DFT results

MoIr2 (space group Cmcm); DFT-r2SCAN; RMS Fermi velocity v_F,rms 5.52 10⁵ m/s; a-axis plasma frequency 7.26 eV; intraband plasma frequency for b-axis polarisation 4.50 eV; c-axis plasma frequency 5.93 eV
MoRe7Al4 (space group P4mm); DFT-r2SCAN; RMS Fermi velocity v_F,rms 3.87 10⁵ m/s; a-axis plasma frequency 4.19 eV; intraband plasma frequency for b-axis polarisation 4.19 eV; c-axis plasma frequency 1.06 eV
Co2Si (space group Pnma); DFT-r2SCAN; RMS Fermi velocity v_F,rms 2.78 10⁵ m/s
NiRu2Al3 (space group P-3m1); DFT-r2SCAN; RMS Fermi velocity v_F,rms 7.82 10⁵ m/s; a-axis plasma frequency 5.37 eV; intraband plasma frequency for b-axis polarisation 5.37 eV; c-axis plasma frequency 4.71 eV
Ti2NiCu3Al2 (space group Pn-3m); DFT-r2SCAN; RMS Fermi velocity v_F,rms 4.05 10⁵ m/s
Ni8Si (space group I4/mmm); DFT-r2SCAN; RMS Fermi velocity v_F,rms 3.89 10⁵ m/s; a-axis plasma frequency 5.38 eV; intraband plasma frequency for b-axis polarisation 5.38 eV; c-axis plasma frequency 5.65 eV
TaMnAl (space group Cmcm); DFT-r2SCAN; RMS Fermi velocity v_F,rms 1.80 10⁵ m/s; a-axis plasma frequency 2.01 eV; intraband plasma frequency for b-axis polarisation 1.49 eV; c-axis plasma frequency 1.94 eV
WCoSi (space group Ama2); DFT-r2SCAN; RMS Fermi velocity v_F,rms 2.98 10⁵ m/s; a-axis plasma frequency 2.57 eV; intraband plasma frequency for b-axis polarisation 1.90 eV; c-axis plasma frequency 1.50 eV
L12 CeAl3; DFT-r2SCAN; RMS Fermi velocity v_F,rms 3.76 10⁵ m/s; a-axis plasma frequency 4.37 eV; intraband plasma frequency for b-axis polarisation 4.37 eV; c-axis plasma frequency 4.37 eV
Ru2Si (space group P-62m); DFT-r2SCAN; RMS Fermi velocity v_F,rms 2.21 10⁵ m/s; a-axis plasma frequency 1.99 eV; intraband plasma frequency for b-axis polarisation 1.99 eV; c-axis plasma frequency 2.95 eV
Ni3Sn-type LaAl3 (space group P63/mmc); DFT-r2SCAN; RMS Fermi velocity v_F,rms 5.59 10⁵ m/s; a-axis plasma frequency 2.65 eV; intraband plasma frequency for b-axis polarisation 2.65 eV; c-axis plasma frequency 4.79 eV
Ta8Ni3Al13 (space group R-3m); DFT-r2SCAN; RMS Fermi velocity v_F,rms 3.60 10⁵ m/s; a-axis plasma frequency 2.38 eV; intraband plasma frequency for b-axis polarisation 2.38 eV; c-axis plasma frequency 2.46 eV
WRe2Rh3 (space group P2/c); DFT-r2SCAN; RMS Fermi velocity v_F,rms 5.86 10⁵ m/s
LuNi (space group Pm-3m); DFT-r2SCAN; RMS Fermi velocity v_F,rms 6.96 10⁵ m/s; a-axis plasma frequency 6.64 eV; intraband plasma frequency for b-axis polarisation 6.64 eV; c-axis plasma frequency 6.64 eV
Mo3Si5 (space group P4/mmm); DFT-r2SCAN; RMS Fermi velocity v_F,rms 4.96 10⁵ m/s; a-axis plasma frequency 4.82 eV; intraband plasma frequency for b-axis polarisation 4.82 eV; c-axis plasma frequency 3.27 eV
ScNiCu2 (space group Pmmn); DFT-r2SCAN; RMS Fermi velocity v_F,rms 5.26 10⁵ m/s; a-axis plasma frequency 4.71 eV; intraband plasma frequency for b-axis polarisation 4.99 eV; c-axis plasma frequency 3.81 eV